{"formula": "Rh(111) (clean surface)", "case": "C atom (bonded to H and 2 C, and to Rh of the surface; one of 3 alike) of intact adsorbed Pt(MeCp)Me3, surface coverage 1.01 nm⁻²", "xc": "PBEsol ΔSCF on r²SCAN+rVV10 geometries", "remark": "its lab check passed, but had no case like this; partly dissociated, with a bond stretched by over 18%", "C 1s BE (vs. EF, one-point calibration to experiment) [eV]": 283.88}
{"formula": "the gas-phase ligand exchange SiH3N(CH3)2 + In(CH3)3 → SiH2(CH3)(N(CH3)2) + InH(CH3)2", "xc": "transition-state theory with Eckart tunneling on ωB97M-V//ωB97X-D3(BJ)", "remark": "not checked against measurements", "log10 of the reaction efficiency k/k_coll at 100 °C in the high-pressure limit": -19.5, "log10 of the reaction efficiency k/k_coll at 200 °C in the high-pressure limit": -16.9, "log10 of the reaction efficiency k/k_coll at 300 °C in the high-pressure limit": -15.2, "log10 of the reaction efficiency k/k_coll at 400 °C in the high-pressure limit": -13.9}
{"formula": "gas-phase oxidative addition Rh(hfac)(CO)2 + Si2H6 → Rh(SiH3)2(hfac)(CO)2, hfac = 1,1,1,5,5,5-hexafluoropentane-2,4-dionate", "case": "hfac: hexafluoroacetylacetonate", "xc": "transition-state theory with Eckart tunneling on PW6B95-D3(BJ)//ωB97X-D3(BJ)", "remark": "the same calculation in ωB97M-V missed its lab check on rates; may be far slower at low pressure", "log10 of the high-pressure-limit rate constant (cm³ molecule⁻¹ s⁻¹) at 100 °C": -24.6, "log10 of the high-pressure-limit rate constant (cm³ molecule⁻¹ s⁻¹) at 200 °C": -22.6, "log10 of the high-pressure-limit rate constant (cm³ molecule⁻¹ s⁻¹) at 300 °C": -21.2, "log10 of the high-pressure-limit rate constant (cm³ molecule⁻¹ s⁻¹) at 400 °C": -20.2}
{"formula": "InAlP2", "sg": "P-4m2", "case": "interstitial Cr", "xc": "DD-RSH-CAM", "shortest Cr–P bond length, q = +2 [Å]": 2.41, "shortest Cr–P bond length, q = +1 [Å]": 2.46}